First-principles data

tetragonal SrAcON (P4/mmm) by r2SCAN → effective mass of conduction electrons within the a–b plane 0.30 m_e, electron effective mass along c 1.3 m_e